compound; symmetry; theory; result
Mn2FeSn; F-43m; PET-OMat-S (machine-learned potential); "shear modulus (VRH average) 54.00 GPa; E_VRH 140.0 GPa; c11 147.8 GPa; c12 97.53 GPa; c44 89.51 GPa; ν (Hill average) 0.296"
Y2Ni2Cu; Immm; PET-OMat-S (machine-learned potential); "shear modulus (VRH average) 28.59 GPa; E_VRH 77.64 GPa; ν (Hill average) 0.358; isotropic aggregate V_P 4.414 km/s; shear sound speed (polycrystalline) 2.076 km/s; θ_D from elastic constants 265.6 K"